1. SiH4 on Br-precovered Mo(321) (7.2 Br/nm²), periodic surface cell of 1.11 square nanometres: rev-vdW-DF2 (remark: an adsorbed state may be short-lived; it may split as it lands) shortest bond from adsorbate H to surface Mo 2.09 Å, longest Si-H bond length within the adsorbate 1.54 Å